Simulation summary

polar orthorhombic (Pca21) HfO2, (001)-oriented layer strained biaxially by -2%, whole-crystal polarization flip by way of the tetragonal polymorph by r2SCAN+rVV10 → average anion displacement during polarization switching, measured against the cations 0.602 angstrom, path-averaged dynamical charge of the anion -2.02 e
gas-phase reaction TeH(nPr) → TeH + nPr by a collision-limit estimate on CCSD(T)//PBE0-D3(BJ) (remark: not checked against measurements; spin-orbit coupling is treated only roughly) → upper limit of log10 k∞ (k∞ in s⁻¹) at 200 °C -6.0, upper limit of log10 k∞ (k∞ in s⁻¹) at 300 °C -1.8, upper limit of log10 k∞ (k∞ in s⁻¹) at 400 °C 1.1